First-principles data

| Compound | Symmetry | Case | Method | Remark | Result |
|---|---|---|---|---|---|
| β-Si3N4(0001) with 6.0 NH2 and 6.0 NH per nm² | - | etch step (*N)2(*NH)SiH + HF(g) → (*N)2(*NH)SiF + H2(g) (HF replacing H), 1.50 nm² cell | RPBE//r²SCAN+rVV10 | not checked against measurements | adsorption energy E$_{ads}$ before reaction (negative = exothermic) -0.25 eV; net energy change from isolated reactants to isolated products -1.32 eV; energy of the adsorbed products relative to the separated reactants -1.26 eV; E$_{des}$ of the gaseous product -0.06 eV |
| 4H-SiC | P63mc | Cl on C's site next to interstitial H, 4H polytype, charge -1, C1 but nearly Cs symmetry, local vibrational mode: the 3rd highest of 3 | HSE06 at r²SCAN's lattice | - | wave number within the harmonic approximation 1428 cm⁻¹ |